r2SCAN gives La2Co (P-1, #2) a magnetisation of 0.073 T and a spin polarisation at Fermi level of 36 %.
r2SCAN predicts that Hf2ZrCo9 (R-3m, #166) has a magnetisation of 0.82 T and a spin polarisation at Fermi level of -51 %.
r2SCAN gives Zr2Ni9Al (P4/mmm, #123) a magnetisation of 0.036 T and a spin polarisation at Fermi level of -76 %.
r2SCAN predicts that CrNi6Sn (P4/mmm, #123) has a magnetisation of 0.27 T and a spin polarisation at Fermi level of 47 %.